Simulation summary

Compound & System & Method & Remark & Shortest bond length Mo-F [Å] & Longest bond length Mo-F [Å] & Bond length Mo-O (to the surface) [Å] & Height above the adsorbate-free surface's top heavy atom [Å] \\
\hline
hydroxylated ZnO(10$\bar{1}$0) surface of wurtzite with 3.0 terminal OH, 3.0 bridging OH and 3.0 H$_2$O molecules per nm² & Mo atom (in F6Mo; bonded to 6 F, and to O of the surface) of reacted MoF6 (turned into F6MoO (with O from the slab, on Zn)), at a coverage of 0.75/nm² & r2SCAN+rVV10 & other products may be lower & 1.86 & 2.13 & 1.68 & 1.6 \\